Computed values

1. one additional S atom incorporated in an amorphous Ti₃₇Al₂₇C₃₆ matrix, averaged over structural models: r2SCAN on a learned potential's geometries (remark: a learned potential made the glass; too high, as those sites weren't relaxed in DFT) median energy of its other sites above the most stable 2.85 eV